- amorphous InGaZnO4 cooled from the melt at 270 K/ps, O atom (bonded to 2 In and 2 Zn; 2.78 Å from the defect) at an O vacancy (charge +2; the missing O was bonded to 1 In, 1 Ga and 2 Zn; nearest metals In at 2.4 Å, Zn at 2.4 Å, Ga at 2.6 Å, Zn at 3.0 Å and Zn at 3.2 Å): DFT-r2SCAN (remark: not checked against measurements; a learned potential made the glass; without the cell's charged background, about 0.2 eV higher per unit of positive charge; with the core hole its sign may differ) initial-state O 1s binding-energy shift (relative to its element's mean in the defect-free film) 0.06 eV, initial-state O 1s binding-energy shift (relative to the same atom without the defect) 0.29 eV